DFT results

formula & symmetry & system & experiment & functional & remark & result \\
\hline
MnPtS4 & P-1 & - & - & r²SCAN+rVV10 & - & incompressibility 41 GPa \\
monoclinic Sc$_{4}$PAsBi$_{2}$ & P2/m & at 0.5 GPa & - & MACE-MPA-0 (machine-learned potential) & - & atomic volume 22.9 Å³/atom \\
cubic In$_{2}$Ni$_{6}$N & Fm$\bar{3}$m & - & - & r2SCAN & - & electron-phonon coupling constant λ 0.165; conduction-electron mean free path at room temperature 11.17 nm \\
Mg3ZnSe4 & R-3m & - & - & PBEsol & - & hole eff. mass (directional harmonic avg.) 0.563 m_0; Hill shear modulus 41.07 GPa; E$_{VRH}$ 102.8 GPa; C$_{11}$ 124.2 GPa; C$_{12}$ 43.50 GPa \\
tetragonal SiO$_{2}$ & I$\bar{4}$2d & - & SiO2 (amorphous, fused silica): band gap 8.7 eV & PBEsol & - & calculated E$_{gap}$ 5.81 eV \\
monoclinic GaIn$_{5}$Se$_{6}$ & Cm & - & - & PET-OMat-S+D3(BJ) (machine-learned potential) & - & atomic volume 28.2 Å³/atom \\
monoclinic Ir$_{3}$Na$_{3}$SeS$_{5}$ & Cm & - & - & PBEsol & - & incompressibility 72 GPa \\
tetragonal MgCu$_{2}$SiTe$_{4}$ & I$\bar{4}$2m & - & - & SCAN & - & ΔE$_{f}$ -0.30 eV/atom \\
rhombohedral ordered Mg$_{0.5}$Cd$_{0.5}$O & R3m & - & - & r2SCAN & - & atomic volume 14.0 Å³/atom \\
tetragonal CuO & P4$_{2}$/mmc & uniaxially strained by -2.4% along [100] & - & LDA & - & mean density of states in a window of roughly ±0.2 eV centred on E$_{F}$ 0.562 states/eV per atom; Fermi-surface average of v$_{F}$ 2.957 10⁵ m/s; strain-induced change in total energy 3.240 meV atom⁻¹; stress along the uniaxial loading direction (positive for tension) -4.183 GPa \\
PdInSb & P4/nmm & - & - & PBEsol & without LO-TO splitting & ω$_{max}$(Γ) 157 cm-1 \\
tetragonal FeEuGe$_{3}$ & I4mm & - & - & PBEsol+U+SOC & - & magnetic moment per atom 1.36 Bohr magnetons per atom \\
HgAl2Se2 & R-3m & - & - & PET-OMAD-S (machine-learned potential) & doubtful: it relaxed to a cell whose proportions differ from the given one's by over 8% & C$_{44}$ 4.90 GPa; Poisson's ratio (Voigt–Reuss–Hill average) 0.279 \\
orthorhombic NiZr$_{3}$O & Cmcm & +2% biaxial strain in (001), no Poisson relaxation & - & vdW-DF2 & - & mean density of states in a window of roughly ±0.2 eV centred on E$_{F}$ 0.830 states/eV per atom; strain-induced change in total energy 13.03 meV atom⁻¹; direction-averaged in-plane stress σ$_{ip}$ (positive for tension) 5.863 GPa \\
tetragonal GaZnCd$_{4}$ & P4/mmm & - & - & HSE06 & - & atomic volume 20.6 Å³/atom \\
orthorhombic Cu$_{3}$La$_{2}$Ge & Pmm2 & - & - & PBEsol & - & incompressibility 78 GPa \\
KRbMg2P2 & P4mm & - & - & MVS & - & calculated E$_{gap}$ 2.63 eV \\
rhombohedral CrPbF$_{6}$ & R$\bar{3}$m & - & - & r2SCAN & - & ρ 6.058 g/cm^3; mean NN distance 1.931 Å; lattice parameter a 7.167 Å; lattice parameter c 6.898 Å; average nearest-neighbor distance at the 12-coordinate Pb site 2.725 Å \\
monoclinic AlY$_{2}$N & C2/m & - & - & HSEsol & - & atomic volume 19.6 Å³/atom \\
monoclinic ZrSSe & P2$_{1}$/m & biaxially strained by +1.5% in the (100) plane & - & PET-OMAD-S+D3(BJ) (machine-learned potential) & - & strain-induced change in total energy 4.055 meV atom⁻¹; direction-averaged in-plane stress σ$_{ip}$ (positive for tension) 1.988 GPa \\
Ca2LaS3 & P-3m1 & - & - & PET-OMat-S (machine-learned potential) & - & lowest zone-center optical phonon frequency (negative if imaginary) 101.1 cm-1 \\
trigonal NiPS & P3m1 & - & - & r²SCAN+rVV10 & - & ρ 4.637 g/cm^3; mean NN distance 2.243 Å; lattice parameter a 3.401 Å; lattice parameter c 4.352 Å; average nearest-neighbor distance at the 3-coordinate S site 2.271 Å \\
cubic Co$_{2}$Si & Fm$\bar{3}$m & +2% biaxial strain in (001), no Poisson relaxation & - & WC & - & mean density of states in a window of roughly ±0.2 eV centred on E$_{F}$ 1.503 states/eV per atom; Fermi-surface average of v$_{F}$ 2.867 10⁵ m/s; spin polarisation near the Fermi level -37.29 %; largest atomic spin magnetic moment 0.263 μ_B \\
orthorhombic NaK$_{3}$Rb$_{2}$O$_{2}$Te & Pmm2 & - & - & r2SCAN & - & ρ 2.629 g/cm^3; mean NN distance 2.661 Å; lattice parameter a 5.288 Å; b-axis lattice constant 5.435 Å; lattice parameter c 10.35 Å; average nearest-neighbor distance at the 2-coordinate Na site 2.169 Å \\
tetragonal MgRbH$_{2}$F & P4/mmm & - & - & r²SCAN+D4 & - & atomic volume 13.5 Å³/atom \\
hexagonal VNbCN & P$\bar{6}$m2 & - & - & PET-OMat-S (machine-learned potential) & - & C$_{44}$ 164.2 GPa; Poisson's ratio (Voigt–Reuss–Hill average) 0.269; longitudinal sound speed in the polycrystalline material 8.364 km/s; transverse acoustic velocity v$_{T}$ in polycrystalline form 4.703 km/s; elastic Debye temperature θ$_{D}$ 714.2 K \\
tetragonal BeCdSi$_{2}$Bi$_{4}$ & I$\bar{4}$ & - & - & PBEsol & - & incompressibility 46 GPa \\
orthorhombic Au$_{4}$PtBa & Cmmm & - & - & HSE12s & - & mean density of states in a window of roughly ±0.4 eV centred on E$_{F}$ 0.261 states/eV per atom; largest normal-mode wavenumber at the simulation cell's Brillouin-zone center 166.1 cm-1; E$_{mix}$ (ref. BaPt$_{5}$ and BaAu$_{5}$, both P6/mmm) -46.42 meV atom⁻¹ \\
tetragonal Mg$_{2}$Cs$_{2}$PAs & P4mm & - & - & r2SCAN & - & atomic volume 30.1 Å³/atom \\
monoclinic CrIn$_{2}$N$_{3}$ & C2/m & - & - & HSE06 & - & calculated E$_{gap}$ 1.84 eV \\
Rb2Mg2AsBi & P4mm & - & - & PBEsol & - & ΔE$_{f}$ -0.56 eV/atom \\
tetragonal BiCu$_{2}$LaO$_{2}$Se$_{2}$ & P4mm & - & - & r2SCAN & - & electron band mass 0.19 m_0 \\